Simulation summary

formula & space group & case & functional & result \\
\hline
tetragonal AlBe$_6$CuSe$_8$ & #111 & - & HSE06 & enthalpy of formation -0.9 eV atom⁻¹ \\
tetragonal Zn$_3$Pd$_7$ & #123 & spin-orbit: if heavy & r2SCAN & electrical resistivity due to phonon scattering at 300 K in the direction of highest conductivity (r²SCAN plus any spin-orbit coupling correction) 3.12 μΩ·cm; ρ$_{max}$/ρ$_{min}$ over directions (r2SCAN, SOC-corrected where applicable) 1.52; r2SCAN Ziman electron-phonon resistivity at 77 K, SOC-corrected where applicable 0.61 μΩ·cm; phonon-limited TCR at 300 K (r2SCAN, including any SOC correction) 0.354 % per K; Drude relaxation time at 300 K (r2SCAN, with any spin-orbit correction) 37.1 fs; ω$_p$ (r2SCAN + SOC correction, if any) 6.12 eV \\